According to DFT (LDA), Zn8BS9 (Cm, no. 8) (middle impurity pair) (remark: doubtful: it includes the strain energy of another functional's geometry) has an E(pair) − E(isolated defects) of -0.292 eV.
At the OFR2 level, Ga5SnP2As2Sb2 (Cm) (far pair) (remark: doubtful: it includes the strain energy of another functional's geometry) shows an E(pair) − E(isolated defects) of -0.201 eV.
According to PET-OMat-S (machine-learned potential), Sc9SbGe6 (P-31m, no. 162) (widely separated impurity pair) has an E(pair) − E(isolated defects) of 0.517 eV.
According to r2SCAN+rVV10, Ge8SnSe7 (P1) (far pair) (remark: doubtful) has an E(pair) − E(isolated defects) of -0.211 eV.